Simulation summary

| formula | space group | theory | net spin moment [μB per atom] |
|---|---|---|---|
| KBaFe2Cl8 | P-1 | r²SCAN+U+rVV10 | 0.75 |
| CaNi₅ | Imma, orthorhombic | r²SCAN | 0.43 |
| SrEu(CN₂)I₂ | Cm, monoclinic | r²SCAN | 1.00 |
| Zn₂CoTa₂O₈ | C2/c, monoclinic | r²SCAN+U | 0.23 |
| Ag3MoI2Cl6 | C2/m | r²SCAN+U+rVV10 | 0.08 |
| CaLaCo | Cmcm, orthorhombic | r²SCAN | 0.00 |
| RbCu₂(SO₄)₂(OH)·H₂O | Cm, monoclinic | r²SCAN+U | 0.00 |
| MnNi₆In | P4/mmm, tetragonal | r²SCAN | 0.82 |
| Zr₂CoGa₂ | C2/m, monoclinic | r²SCAN | 0.00 |
| MnSe₂O₅ | C2/c, monoclinic | r²SCAN+U | 0.00 |
| Hf5Co2Pt | I4/mcm | r²SCAN | 0.00 |
| Rb3CrCl6 | R-3c | r²SCAN+U+rVV10 | 0.30 |
| Na2Sc2NpSe6 | C2/m | r²SCAN+rVV10 | 0.00 |
| FrNiCl₃ | P6₃/mmc, hexagonal | r²SCAN+U+rVV10 | 0.00 |
| SrMgIn | P-62m, hexagonal | r²SCAN | 0.00 |
| Hf2VPt | P4/mmm | r²SCAN | 0.48 |
| Cr2Pd4Cu3 | C2/m | r²SCAN | 0.00 |
| CsCuAlF₆ | Pnma, orthorhombic | r²SCAN+U | 0.00 |
| Tl₂MnGaSe₄ | I-4, tetragonal | r²SCAN+rVV10 | 0.00 |
| CsCrNpS₄ | P-1, triclinic | r²SCAN+rVV10 | 0.86 |
| Sc₃MoO₆ | R-3, rhombohedral | r²SCAN+U | 0.00 |
| Li₄CeY₃Se₈ | R-3m, rhombohedral | r²SCAN | 0.00 |
| RbCoPu2S4 | Cmcm | r²SCAN | 0.00 |
| CoIrPt₂ | R3m, rhombohedral | r²SCAN | 0.00 |